formula	case	functional	remark	ΔΔE_ads vs. clean surface (positive = weaker binding) [eV]
N₂H₄ adsorbate on the Rh(211) slab with a pre-existing adlayer of 1.7 Cp rings/nm²	slab cell with a surface area of 1.78 nm²	optB88-vdW//rev-vdW-DF2	the same calculation in rev-vdW-DF2 missed its lab check on clean surfaces; the search may have missed a lower arrangement of the layer; the clean surface's cell may differ in width	0.31
NbF₅/Si-terminated NbSi₂(10-12) with an I precoverage of 5.2 nm⁻²	slab cell with a surface area of 1.53 nm²	rev-vdW-DF2	this method missed its lab check on clean surfaces; a ligand has nearly left the adsorbed molecule; it binds differently on the clean surface	0.13
SiH3 adsorbed on Si-terminated MnP-type RhSi(011) (axes b < a < c) precovered with 4.4 CH2CHCH2 per nm²	slab cell with a surface area of 1.58 nm²	rev-vdW-DF2	this method missed its lab check on clean surfaces; an adsorbed state may be short-lived	0.37
SiH3CH3 adsorbed on Si-terminated IrSi(011) (axes b < a < c) precovered with 4.4 PF3 per nm²	slab cell with a surface area of 1.57 nm²	rev-vdW-DF2	this method missed its lab check on clean surfaces; it may split as it lands	0.12